With DFT-HSE06, we obtain for B₂F₂O₃Sr (P31m, #157) a magnetic moment of 0.00 μB/atom.